r2SCAN meta-GGA predicts that Na2Zn(SeO4)2·2H2O in P-1, no. 2 has a mean Bader basin volume (Na) of 8.6 Å³, a mean Bader basin volume (Zn) of 8.8 Å³, a mean Bader basin volume (H) of 1.5 Å³, a mean Bader basin volume (Se) of 8.2 Å³ and a mean Bader basin volume (O) of 15.6 Å³. r2SCAN meta-GGA gives ScNbCoRu in P4mm a mean Bader basin volume (Sc) of 10.4 Å³, a mean Bader basin volume (Nb) of 13.9 Å³, a mean Bader basin volume (Co) of 17.4 Å³ and a mean Bader basin volume (Ru) of 21.0 Å³. r2SCAN meta-GGA predicts that IrNb2Ni2 in P4/mbm, no. 127 has a mean Bader basin volume (Nb) of 12.5 Å³, a mean Bader basin volume (Ni) of 12.6 Å³ and a mean Bader basin volume (Ir) of 20.1 Å³. r2SCAN+rVV10 gives C9H6F3N in P21/c, no. 14 a mean Bader basin volume (C) of 9.5 Å³, a mean Bader basin volume (H) of 5.9 Å³, a mean Bader basin volume (N) of 21.3 Å³ and a mean Bader basin volume (F) of 14.8 Å³. r2SCAN meta-GGA predicts that Ni7Pt2Rh in P-1, no. 2 has a mean Bader basin volume (Ni) of 10.6 Å³, a mean Bader basin volume (Rh) of 13.9 Å³ and a mean Bader basin volume (Pt) of 16.3 Å³. r2SCAN meta-GGA gives BaPtP in P-6m2 a mean Bader basin volume (Ba) of 25.5 Å³, a mean Bader basin volume (Pt) of 25.5 Å³ and a mean Bader basin volume (P) of 21.8 Å³. r2SCAN meta-GGA predicts that AsPd in P63/mmc, no. 194 has a mean Bader basin volume (Pd) of 16.5 Å³ and a mean Bader basin volume (As) of 18.4 Å³. r2SCAN+rVV10 predicts that C14H7Cl2FN2O3 in P-1, no. 2 has a mean Bader basin volume (C) of 9.0 Å³, a mean Bader basin volume (H) of 5.6 Å³, a mean Bader basin volume (O) of 16.3 Å³, a mean Bader basin volume (N) of 13.9 Å³, a mean Bader basin volume (Cl) of 30.8 Å³ and a mean Bader basin volume (F) of 13.9 Å³. r2SCAN+rVV10 gives CuHgI2 in P2/m, no. 10 a mean Bader basin volume (Cu) of 15.5 Å³, a mean Bader basin volume (Hg) of 31.0 Å³ and a mean Bader basin volume (I) of 41.0 Å³. r2SCAN meta-GGA predicts that Mg6NiPd5 in Cmmm, no. 65 has a mean Bader basin volume (Mg) of 5.5 Å³, a mean Bader basin volume (Ni) of 21.6 Å³ and a mean Bader basin volume (Pd) of 26.0 Å³. r2SCAN meta-GGA predicts that AuCu12Pd3 in P4/mmm, no. 123 has a mean Bader basin volume (Pd) of 15.6 Å³, a mean Bader basin volume (Cu) of 11.3 Å³ and a mean Bader basin volume (Au) of 17.9 Å³. r2SCAN+U+rVV10 predicts that V3SeI3Br4 in P1 has a mean Bader basin volume (V) of 11.0 Å³, a mean Bader basin volume (Se) of 31.2 Å³, a mean Bader basin volume (I) of 39.4 Å³ and a mean Bader basin volume (Br) of 33.3 Å³. r2SCAN+U gives CaMo2O4 in Pmmn, no. 59 a mean Bader basin volume (Ca) of 12.9 Å³, a mean Bader basin volume (Mo) of 12.2 Å³ and a mean Bader basin volume (O) of 14.2 Å³. r2SCAN meta-GGA gives MgOZr3 in Cmcm, no. 63 a mean Bader basin volume (Mg) of 7.3 Å³, a mean Bader basin volume (Zr) of 24.9 Å³ and a mean Bader basin volume (O) of 10.5 Å³. r2SCAN meta-GGA predicts that Fe6RhIr3 in P21/m has a mean Bader basin volume (Fe) of 10.3 Å³, a mean Bader basin volume (Rh) of 16.3 Å³ and a mean Bader basin volume (Ir) of 18.1 Å³. r2SCAN meta-GGA gives AsCs3O4 in Pnma, no. 62 a mean Bader basin volume (Cs) of 35.1 Å³, a mean Bader basin volume (As) of 8.0 Å³ and a mean Bader basin volume (O) of 18.1 Å³. r2SCAN+rVV10 gives BiNa2Se4Tl in P2/m, no. 10 a mean Bader basin volume (Na) of 9.7 Å³, a mean Bader basin volume (Tl) of 21.5 Å³, a mean Bader basin volume (Bi) of 23.0 Å³ and a mean Bader basin volume (Se) of 35.4 Å³. r2SCAN+rVV10 gives C4H7N5O in P-1, no. 2 a mean Bader basin volume (C) of 6.1 Å³, a mean Bader basin volume (H) of 4.2 Å³, a mean Bader basin volume (O) of 17.6 Å³ and a mean Bader basin volume (N) of 14.0 Å³. r2SCAN meta-GGA predicts that Pd5ScZr4 in P4/mmm, no. 123 has a mean Bader basin volume (Sc) of 10.7 Å³, a mean Bader basin volume (Zr) of 14.7 Å³ and a mean Bader basin volume (Pd) of 22.9 Å³. r2SCAN meta-GGA gives BaO7P2Zn in P-1, no. 2 a mean Bader basin volume (Ba) of 23.6 Å³, a mean Bader basin volume (Zn) of 10.1 Å³, a mean Bader basin volume (P) of 2.8 Å³ and a mean Bader basin volume (O) of 15.0 Å³. r2SCAN+rVV10 gives C12H8FeN4S2 in C2/c, no. 15 a mean Bader basin volume (Fe) of 8.5 Å³, a mean Bader basin volume (C) of 10.7 Å³, a mean Bader basin volume (N) of 13.3 Å³, a mean Bader basin volume (H) of 5.9 Å³ and a mean Bader basin volume (S) of 27.4 Å³. r2SCAN meta-GGA predicts that ZrTiNi2Cu2Al2 in P-4m2 has a mean Bader basin volume (Zr) of 13.3 Å³, a mean Bader basin volume (Ti) of 9.8 Å³, a mean Bader basin volume (Ni) of 17.6 Å³, a mean Bader basin volume (Cu) of 16.2 Å³ and a mean Bader basin volume (Al) of 9.4 Å³. r2SCAN+rVV10 gives K2Li2Se4Th in C2/m, no. 12 a mean Bader basin volume (K) of 22.5 Å³, a mean Bader basin volume (Li) of 3.6 Å³, a mean Bader basin volume (Th) of 21.9 Å³ and a mean Bader basin volume (Se) of 41.6 Å³. r2SCAN+rVV10 gives Cs2RbAu3Bi2 in R-3m a mean Bader basin volume (Cs) of 36.4 Å³, a mean Bader basin volume (Rb) of 33.7 Å³, a mean Bader basin volume (Au) of 31.6 Å³ and a mean Bader basin volume (Bi) of 43.6 Å³. r2SCAN meta-GGA gives Cl2F12Sn7 in P-6, no. 174 a mean Bader basin volume (Sn) of 20.3 Å³, a mean Bader basin volume (Cl) of 28.7 Å³ and a mean Bader basin volume (F) of 14.0 Å³. r2SCAN meta-GGA gives Sc2MgIn5 in Pbam a mean Bader basin volume (Sc) of 13.3 Å³, a mean Bader basin volume (Mg) of 7.5 Å³ and a mean Bader basin volume (In) of 28.6 Å³. r2SCAN meta-GGA gives Ba2IrGa7 in P-4m2 a mean Bader basin volume (Ba) of 25.4 Å³, a mean Bader basin volume (Ir) of 25.7 Å³ and a mean Bader basin volume (Ga) of 20.2 Å³. r2SCAN+rVV10 predicts that C14H18O10S2 in P-1, no. 2 has a mean Bader basin volume (C) of 8.7 Å³, a mean Bader basin volume (H) of 4.9 Å³, a mean Bader basin volume (O) of 17.2 Å³ and a mean Bader basin volume (S) of 15.9 Å³. r2SCAN meta-GGA gives As4Nb5Pd4 in I4/m, no. 87 a mean Bader basin volume (Nb) of 15.1 Å³, a mean Bader basin volume (Pd) of 16.4 Å³ and a mean Bader basin volume (As) of 17.3 Å³. r2SCAN+rVV10 predicts that ordered Cs0.5Rb1.5AgSb in Pm, no. 6 has a mean Bader basin volume (Cs) of 40.3 Å³, a mean Bader basin volume (Rb) of 31.5 Å³, a mean Bader basin volume (Ag) of 33.8 Å³ and a mean Bader basin volume (Sb) of 50.4 Å³. r2SCAN+U predicts that K2CrCl3F in Immm has a mean Bader basin volume (K) of 20.8 Å³, a mean Bader basin volume (Cr) of 10.9 Å³, a mean Bader basin volume (Cl) of 32.4 Å³ and a mean Bader basin volume (F) of 15.0 Å³. r2SCAN meta-GGA gives BaPtSi3 in I4mm, no. 107 a mean Bader basin volume (Ba) of 22.8 Å³, a mean Bader basin volume (Pt) of 24.8 Å³ and a mean Bader basin volume (Si) of 17.0 Å³.